Simulation summary

Q: What does r²SCAN+rVV10//rev-vdW-DF2 give for the reaction CH3CCCCH3* + O* → CH3CCCCH2* + OH* on Mo(110) (remark: the same calculation in rev-vdW-DF2 missed its lab check)?
A: The transition-state energy relative to the separately adsorbed reactants is 1.49 eV.

Task: estimate the PBE0-D3(BJ)//ωB97X-D3(BJ) result for the gas-phase dissociative ionization e⁻ + Ta(OH) → Ta⁺ + OH + 2 e⁻ (remark: not checked against measurements; an atom's spin-orbit lowering may be too small).
Answer: minimum energy thermochemically required for the reaction at 0 K 12.10 eV

Q: What does RPBE//rev-vdW-DF2 give for CH3C(CH2)C(CH3)CH2O adsorbed on Ru(10-15) (remark: the same calculation in rev-vdW-DF2 missed its lab check)?
A: The formation energy referenced to gas-phase CH₄, H₂O and H₂ is 5.59 eV.

Task: estimate the optB88-vdW//rev-vdW-DF2 result for the reaction Ti(N(CH3)2)3Cp(g) + 1/2 [AlI3]2(g) + 7/2 H2(g) → TiAl(s) + CpH(g) + 3 HN(CH3)2(g) + 3 HI(g) (remark: this method missed its lab check, putting depositions too far uphill).
Answer: ΔE_rxn (electronic) 5.20 eV, free energy of reaction, ΔGr, at 200 °C and a partial pressure of 1 bar for each gas 3.65 eV, free energy of reaction, ΔGr, at 300 °C and a partial pressure of 1 bar for each gas 3.28 eV and free energy of reaction, ΔGr, at 400 °C and a partial pressure of 1 bar for each gas 2.93 eV